Computed values

Compound & Space group & Theory & Formation enthalpy [eV/atom] \\
\hline
SrIr$_2$O$_6$ & P$\bar{3}$1m, #162 & DFT (r2SCAN) & -1.4 \\
Sr2TiO(AsO4)2 & Cc & DFT (r2SCAN) & -2.5 \\